Within RPBE, Mo substituting for Al at the Σ3 (112)[1-10] symmetric tilt grain boundary in CsCl-type NiAl (1.24 solute atoms per nm²) (remark: not checked against measurements) is found to have a segregation energy from the same sort of site in bulk NiAl (negative if bound) at the most stable site of -0.22 eV.